Calculated properties

Compound; Space group; expt.; Method; Calculated band gap E_g [eV]
Sr3GeO5; I4cm; -; DFT-HSE06; 4.45
Cs2RbPdF6; I4/mmm; -; DFT-HSE06; 2.93
zinc-blende InSb; -; band gap 0.18 eV (zincblende, 298 K); DFT-HSE06; 0.37
K3Ac3PaS8; R-3m; -; DFT-HSE06; 2.00